First-principles data

| compound | space group | system | method | calculated band gap [eV] |
|---|---|---|---|---|
| Ti2SiGe3 | C2 | (100) surface, 6.5 Å film | PBE | 0.00 |